With DFT (r2SCAN), we obtain for an O vacancy with added N near the interface of amorphous SiO2 on amorphous InGaZnO4 (5.6 Å into the amorphous SiO2 from interface 1) (remark: one site in one model; a lower state of another sort isn't counted; not checked against measurements) a passivation energy with respect to molecular N2 for EF at midgap of amorphous InGaZnO4 (exothermic < 0) of 3.35 eV and a DFT reaction energy of NH3 passivation with 3/2 H2 by-product, EF at mid-gap in amorphous InGaZnO4 (negative values exothermic) of 4.34 eV.
With hybrid DFT (HSE06), we obtain for the nitrogen-decorated oxygen vacancy close to the a-Al2O3/bixbyite-In2O3(001) interface (a-Al2O3 side of interface 1, d = 1.2 Å) (remark: one site in one model; a lower structure may be missing; includes a wider rearrangement of the stack; not checked against measurements) a reaction energy ΔE for passivation with a reservoir of N2 molecules and the Fermi level in the middle of the bixbyite In2O3 band gap (exothermic if ΔE < 0) of 2.32 eV and a passivation reaction energy (negative if exothermic) from NH3, releasing 3/2 H2 (Fermi level at mid-gap of bixbyite In2O3) of 3.43 eV.